Simulation summary

RPBE gives a BiIn₂Te₃(001) slab (space group Immm, orthorhombic) (remark: relaxed again to a volume 10% larger than its try's) a CO adsorption energy (RPBE) of -0.02 eV, a COOH adsorption energy (RPBE) of 0.13 eV and a ΔE_CO* − ΔE_COOH* calculated with RPBE of -0.15 eV.

RPBE gives a Pt₂HfSi(110) slab (space group Pnma, orthorhombic) (slab: large) a CO adsorption energy (RPBE) of -0.999 eV.

RPBE predicts that the (103) surface of RuRh2 (space group I4/mmm) has a CO adsorption energy (RPBE) of -1.717 eV.

RPBE gives a Ca₂PtCu(100) slab (space group P2₁/m, monoclinic) a CO adsorption energy (RPBE) of -0.90 eV.

RPBE predicts that a Ho₂Ni₃Ir(112̄0) slab (space group R3̄m, rhombohedral) has a CO adsorption energy (RPBE) of -2.32 eV.

RPBE predicts that a rock-salt tantalum carbide(111) slab (space group Fm3̄m, cubic) has a CO adsorption energy (RPBE) of -2.34 eV.

RPBE predicts that Cu₁₇Ag₂₃ (space group P1, triclinic) has a CO adsorption energy (RPBE) of -0.66 eV and a ΔE_CO* − ΔE_COOH* calculated with RPBE of -0.24 eV.

RPBE predicts that the (010) surface of RuSbS (space group P21/c) (slab: large) has a CO adsorption energy (RPBE) of -1.58 eV.

RPBE predicts that an YPd₅Te(001) slab (space group P4/mmm, tetragonal) (slab: large) has a CO adsorption energy (RPBE) of -0.777 eV.

RPBE predicts that a RbMo₃Te₃(101̄0) slab (space group P6₃/m, hexagonal) (remark: relaxed again to an a axis 6% longer than its try's) has a CO adsorption energy (RPBE) of -0.10 eV, a COOH adsorption energy (RPBE) of 0.11 eV and a ΔE_CO* − ΔE_COOH* calculated with RPBE of -0.20 eV.

RPBE predicts that the (110) face of indium antimonide (InSb) (remark: relaxed again to a volume 9% larger than its try's) has a CO adsorption energy (RPBE) of -0.04 eV, a COOH adsorption energy (RPBE) of 0.60 eV and a ΔE_CO* − ΔE_COOH* calculated with RPBE of -0.64 eV.

RPBE predicts that a CuSn₂As₃(010) slab (space group Cc, monoclinic) has a CO adsorption energy (RPBE) of -0.37 eV, a COOH adsorption energy (RPBE) of -0.31 eV and a ΔE_CO* − ΔE_COOH* calculated with RPBE of -0.06 eV.

RPBE predicts that the (110) surface of HfTaCN (space group P4/mmm) (slab: large) has a CO adsorption energy (RPBE) of -0.622 eV.

RPBE gives a CaIr₂Ga₂(112) slab (space group P4/nmm, tetragonal) a CO adsorption energy (RPBE) of -1.951 eV.

RPBE predicts that a Ti₂MoIn(110) slab (space group Fm3̄m, cubic) (slab: large) has a CO adsorption energy (RPBE) of -1.981 eV.

RPBE gives the (101) surface of ScMoSi (space group Pnma) a CO adsorption energy (RPBE) of -2.648 eV.

RPBE predicts that a β-molybdenum monoboride(100) slab (space group Cmcm, orthorhombic) has a CO adsorption energy (RPBE) of -2.09 eV.

RPBE predicts that a Pr₂NiIr₃(0001) slab (space group R3̄m, rhombohedral) (slab: large) has a CO adsorption energy (RPBE) of -2.48 eV.

RPBE gives a MgRhSn₄(001) slab (space group I4/mcm, tetragonal) a CO adsorption energy (RPBE) of -0.39 eV.

RPBE predicts that a Hf₂Zr₃N₄(101̄3) slab (space group P3̄m1, trigonal) has a CO adsorption energy (RPBE) of -2.761 eV.

RPBE predicts that the (130) surface of Ti3CAs (space group Cmcm) has a CO adsorption energy (RPBE) of -1.824 eV.

RPBE predicts that a ZrRh₃B(111) slab (space group Pm3̄m, cubic) has a CO adsorption energy (RPBE) of -2.00 eV.

RPBE gives AlGeSb (space group P-3m1) (remark: −0.14 eV on another face) a CO adsorption energy (RPBE) of -0.50 eV.

RPBE gives the (221) surface of Fe5Ni3 (space group Cmmm) a CO adsorption energy (RPBE) of -1.56 eV, a COOH adsorption energy (RPBE) of -0.82 eV and a ΔE_CO* − ΔE_COOH* calculated with RPBE of -0.74 eV.